Computed values

4H-SiC, Pt substitutional on Si (Pt_Si), 4H polytype, charge -1, spin 3/2, on the hexagonal site of Si, about C3v symmetry, nucleus: C with 3 Si at 1.84 Å and 1 Pt at 2.09 Å, 2.09 Å from the atom with the most spin by DD-PBE0 on HSE06 geometries -> ¹³C Fermi contact term a 11.8 MHz, dipolar part of the ¹³C hyperfine interaction, (A∥ − A_iso)/2 6.04 MHz, ∫(ρ↑ − ρ↓) dV over the atom's Voronoi cell 0.253 electrons
C (Fd-3m, cubic), substitutional Au atom (Au_C), charge -2, spin 1/2, about Cs symmetry, nucleus: C with 3 C at 1.47 to 1.50 Å and 1 Au at 1.91 Å, 3.07 Å from the atom with the most spin, mean of 2 alike by r2SCAN on HSE06 geometries (remark: in a test radical the isotropic part was over 25% off the all-electron value) -> ¹³C Fermi contact term a 6.50 MHz, dipolar part of the ¹³C hyperfine interaction, (A∥ − A_iso)/2 7.30 MHz